low-density a-InGaZnO₄ (ρ = 4.75 g/cm³), O atom (bonded to 3 In and 1 Zn at 1.96 to 2.27 Å), quenched sample no. 8, free of defects
functional: LAK on r²SCAN geometries
remark: such values missed their lab check; a learned potential made the glass
C_Q(¹⁷O): 2.33 MHz